First-principles data

## Na5Co2S4Br in I4mm
r2SCAN results
magnetic moment: 0.00 μB/atom

## Fe3Pt2Pd5 in P4/mmm, in the Fe3Pt2Ni5 lattice
PBEsol results
magnetic moment: 0.94 μB/atom

## VNiSi in P-62m
PBEsol+SOC results
remark: not the ground state
magnetic moment: 0.30 μB/atom

## MgBeMn2Te4 in Cm
PBEsol results
magnetic moment: 0.00 μB/atom